Computed values

Within HSE06, hexagonal MoBe2C2 (space group P6_3/mmc, No. 194) is found to have a theoretical least direct gap of 0.17 eV.
Within a symmetry test for piezoelectricity, hexagonal barium monoxide (BaO) (space group P6_3/mmc, No. 194) is found to have a largest harvesting figure e31,f²/ε of 0.0 GPa, a hydrostatic piezoelectric coefficient of 0.0 pC/N, a largest piezoelectric shear coefficient of 0.0 pC/N and a largest coupling of a shear thickness vibration of 0.0 %.
Within HSE06, rhombohedral CdGa2SiN4 (space group R-3, No. 148) is found to have a theoretical band gap of 2.91 eV.
Within r2SCAN, the (0 0 1) surface plane of tetragonal HfZrRh2Sb2 (space group P-4m2, No. 115) (remark: may be polar) is found to have a surface energy of 1.81 J/m2.
orthorhombic OsAlP (space group Aea2, No. 41) was studied in r2SCAN+rVV10, where its density equals 9.62 g/cm³, its energy above competing phases equals 166 meV/atom and its cohesive energy equals 5.71 eV/atom.
Within TASK, rhombohedral GeSiAs2 (space group R3m, No. 160) is found to have a theoretical excess of the least direct gap over the band gap in TASK of 1.08 eV.
Within r2SCAN with the coupling to phonons, orthorhombic La3Ni (space group Pnma, No. 62) is found to have a Sommerfeld coefficient γ in r2SCAN of 16.10 mJ/(mol K²).
Within r2SCAN+rVV10, orthorhombic IrAsS (space group Pca2_1, No. 29) is found to have a density of 10.21 g/cm³, an energy above competing phases of -176 meV/atom and a cohesive energy of 5.30 eV/atom. Measurements on IrAsS (pyrite-type derivative) find a density of 10.23 g/cm³ (298 K, X-ray density).
Within r2SCAN+rVV10, triclinic CsW2(NO2)F14 (space group P-1, No. 2) is found to have a density of 4.73 g/cm³ and an energy above competing phases of -5 meV/atom.
BaSrTe2 (space group P-3m1) (temperature: 300) was studied in Boltzmann equation in PET-MAD, on a structure that the potential relaxed and DFT didn't, where its mean lattice thermal conductivity at 300 K by the Boltzmann equation in a learned potential equals 4.96 W/(m K), its lattice thermal conductivity in its best direction at 300 K by the Boltzmann equation in a learned potential equals 4.99 W/(m K), its lattice thermal conductivity in its worst direction at 300 K by the Boltzmann equation in a learned potential equals 4.94 W/(m K), its ratio of the best direction's lattice thermal conductivity to the worst's at 300 K by the Boltzmann equation in a learned potential equals 1.01, its mean lattice thermal conductivity with one isotope of each element at 300 K by the Boltzmann equation in a learned potential equals 5.12 W/(m K) and its mean width of the phonons, as a share of their frequency, at 300 K by the Boltzmann equation in a learned potential equals 1.07 %.
rhombohedral CsRbSn2O3 (space group R-3m, No. 166) (wavelength: 580, thickness: 600, diameter: 10, bias: 0.5, gap: HSE06, bands: semilocal) was studied in a photodiode's simulation (drift-diffusion, with HSE06's gap and AMSET on r2SCAN's bands), where its photodiode bandwidth equals 15.64 GHz, its quantum efficiency at 580 nm equals 95 %, its bandwidth-efficiency product equals 14.81 GHz and its saturation current density equals 2244.2 A/cm².
hexagonal SrAlSn (space group P6_3/mmc, No. 194) was studied in r2SCAN, where its theoretical band gap equals 0.00 eV.
Within r2SCAN, from the Fermi surface, cubic Ti3TaN4 (space group Pm-3m, No. 221) is found to have a mean plasma frequency of 8.55 eV.
Within r2SCAN+rVV10, LaInTe (space group P4/nmm) is found to have a formation energy of -1.17 eV/atom.
Within r2SCAN, trigonal BaMg2WN4 (space group P3_121, No. 152) is found to have a formation energy of -1.06 eV/atom.
Within HSE06, monoclinic ZnGaAlGeN4 (space group Pc, No. 7) is found to have a volume of 11.1 Å³/atom.